clean, flat bcc Mo(100) surface, primitive surface cell by r2SCAN + Boltzmann transport (remark: this method missed its lab check; the bare face reconstructs in a wider cell) → surface diffuseness 1 − p (0 = fully specular) 0.754, resistivity size-effect coefficient per surface, Δρ × t, thick-film limit 9.64 μΩ cm nm, degree of diffuse electron scattering 1 - p without relaxation (0 when purely specular) 0.670, slope of film resistivity versus inverse thickness per surface, thick-film limit, if surface scattering were fully diffuse 12.79 μΩ cm nm
annealed Cl adlayer on CsCl-type IrAl(110), randomly deposited, areal density 4.0 atoms/nm², mean of 2 samples, 101 Å² surface cell by LAK + Boltzmann transport (remark: the same calculation in r2SCAN missed its lab check on pure metals; a wider cell would probably scatter more) → surface diffuseness 1 − p (0 = fully specular) 0.424, ⟨Δρ·d⟩ per surface, average over current directions, thick film 20.72 μΩ cm nm, surface-scattering contribution to the resistivity–thickness product per surface, thick-film limit, current along [001] 10.65 μΩ cm nm, surface-scattering contribution to the resistivity–thickness product per surface, thick-film limit, current along [1-10] 31.12 μΩ cm nm
hcp Ru(11-20) with one adsorbed Cl atom per cell, 80 Å² surface cell by LAK + Boltzmann transport (remark: the same calculation in r2SCAN missed its lab check) → surface diffuseness 1 − p (0 = fully specular) 0.744, ⟨Δρ·d⟩ per surface, average over current directions, thick film 5.71 μΩ cm nm, surface-scattering contribution to the resistivity–thickness product per surface, thick-film limit, current along [0001] 2.97 μΩ cm nm, surface-scattering contribution to the resistivity–thickness product per surface, thick-film limit, current along [1-100] 8.45 μΩ cm nm, diffuse surface scattering cross section per defect 7.8 Å², Δ(ρd) at 1 defect/nm², relative to the clean surface 0.60 μΩ cm nm
Al-terminated θ-CuAl2(110) with 16.0 O atoms per nm², deposited at random and annealed, mean of 2 samples, cut with its top layer 1.35 Å above the next (Al) layer, termination variant 1, 163 Å² surface cell by r2SCAN + Boltzmann transport (remark: this method missed its lab check on pure metals) → surface diffuseness 1 − p (0 = fully specular) 0.708, ⟨Δρ·d⟩ per surface, average over current directions, thick film 9.27 μΩ cm nm, surface-scattering contribution to the resistivity–thickness product per surface, thick-film limit, current along [001] 9.03 μΩ cm nm, surface-scattering contribution to the resistivity–thickness product per surface, thick-film limit, current along [1-10] 9.49 μΩ cm nm
fcc Cu(100) with a H coverage of 7.8 atoms/nm², randomly deposited and annealed, mean of 2 samples, 102 Å² surface cell by PBEsol + Boltzmann transport (remark: the same calculation in r2SCAN missed its lab check; the samples are probably one ordered structure) → surface diffuseness 1 − p (0 = fully specular) 0.687, resistivity size-effect coefficient per surface, Δρ × t, thick-film limit 7.88 μΩ cm nm
Al-terminated CsCl-type NiAl(100) with 7.6 F atoms per nm², deposited at random and annealed, mean of 2 samples, 131 Å² surface cell by PBEsol + Boltzmann transport (remark: the same calculation in r2SCAN missed its lab check on pure metals) → surface diffuseness 1 − p (0 = fully specular) 0.524, resistivity size-effect coefficient per surface, Δρ × t, thick-film limit 6.01 μΩ cm nm
bcc-W(110) + 1 H adatom/cell, 114 Å² surface cell by PBEsol+SOC + Boltzmann transport (remark: the same calculation in r2SCAN missed its lab check) → surface diffuseness 1 − p (0 = fully specular) 0.123, ⟨Δρ·d⟩ per surface, average over current directions, thick film 1.94 μΩ cm nm, surface-scattering contribution to the resistivity–thickness product per surface, thick-film limit, current along [001] 1.55 μΩ cm nm, surface-scattering contribution to the resistivity–thickness product per surface, thick-film limit, current along [1-10] 2.33 μΩ cm nm, diffuse surface scattering cross section per defect 6.3 Å², Δ(ρd) at 1 defect/nm², relative to the clean surface 1.00 μΩ cm nm
one oxygen atom per cell adsorbed on Si-terminated fluorite NiSi2(111), cut with its top layer 0.78 Å above the next (Ni) layer, 151 Å² surface cell by LAK + Boltzmann transport (remark: the same calculation in r2SCAN missed its lab check on pure metals) → surface diffuseness 1 − p (0 = fully specular) 0.532, resistivity size-effect coefficient per surface, Δρ × t, thick-film limit 16.66 μΩ cm nm, diffuse surface scattering cross section per defect 3.2 Å², Δ(ρd) at 1 defect/nm², relative to the clean surface 1.02 μΩ cm nm
CsCl-type RuAl(110) with one surface Al vacancy per cell, 101 Å² surface cell by LAK + Boltzmann transport (remark: the same calculation in r2SCAN missed its lab check on pure metals) → surface diffuseness 1 − p (0 = fully specular) 0.785, ⟨Δρ·d⟩ per surface, average over current directions, thick film 8.60 μΩ cm nm, surface-scattering contribution to the resistivity–thickness product per surface, thick-film limit, current along [001] 4.32 μΩ cm nm, surface-scattering contribution to the resistivity–thickness product per surface, thick-film limit, current along [1-10] 12.87 μΩ cm nm, diffuse surface scattering cross section per defect 37.9 Å², Δ(ρd) at 1 defect/nm², relative to the clean surface 4.16 μΩ cm nm